Calculated properties

## SrPdH6 (R-3m)
PBEsol+SOC results
frequency of the lowest Γ-point optical mode (negative values denote imaginary frequencies): 92.29 1/cm

## VPd₇ (#139), +2% [110] uniaxial strain
HSE06 results
frequency of the lowest Γ-point optical mode (negative values denote imaginary frequencies): 58.66 1/cm